First-principles data

compound  symmetry  system  theory  remark  result
intermetallic MoIr<sub>2</sub>Co  Ama2  ε_[100] = +1%, uniaxial  r2SCAN  -  DOS near E<sub>F</sub> (about ±0.2 eV) 0.536 states/eV per atom; spin polarization around the Fermi energy 2.00 %; maximum local spin moment 1.589 μ_B; E<sub>strained</sub> − E<sub>unstrained</sub> 2.017 meV/atom; σ (uniaxial, tension positive) 4.803 GPa
RbPtO<sub>6</sub>I  P-31c  -  LDA  doubtful: it includes the strain energy of another functional's geometry  ΔH<sub>f</sub> -0.92 eV/atom
Hg2Zn3S4Te  R3m  -  M08-SO  -  calculated minimum vertical band gap 1.409 eV
intermetallic PtCoCu<sub>6</sub>  P4/mmm  -  PBEsol  -  length of lattice vector a 3.635 angstrom; lattice parameter c 7.123 angstrom; mass per unit volume 11.21 g/cm³; mean distance to the closest neighbouring atom 2.512 angstrom; shortest center-to-vertex distance in the Cu coordination polyhedron 2.493 angstrom; d<sub>max</sub> from Cu to its first coordination shell 2.597 angstrom
intermetallic MgSr  Pm-3m  -  LDA  -  calculated bandgap energy 0.00 eV
Cs<sub>4</sub>KCuO<sub>2</sub>Te  P4/mmm  in the Cs<sub>4</sub>KCuO<sub>2</sub>Se lattice  PBEsol  -  elastic modulus C<sub>33</sub> 54.41 GPa; elastic modulus C<sub>44</sub> 4.27 GPa; isotropic Poisson ratio (VRH) 0.356; longitudinal wave velocity of the polycrystalline aggregate 2.850 km/s; speed of sound (shear waves, polycrystal) 1.346 km/s; θ<sub>D</sub> from the mean sound velocity 140.0 K
intermetallic TiCu<sub>5</sub>  F-43m  ε_[110] = +1%, uniaxial  PET-OMAD-S (machine-learned potential)  -  E<sub>strained</sub> − E<sub>unstrained</sub> 0.759 meV/atom; σ (uniaxial, tension positive) 1.922 GPa
intermetallic W<sub>5</sub>Co  Cmmm  ε_[100] = -2.25%, uniaxial  HSE06  doubtful  E<sub>strained</sub> − E<sub>unstrained</sub> 10.17 meV/atom; σ (uniaxial, tension positive) -9.201 GPa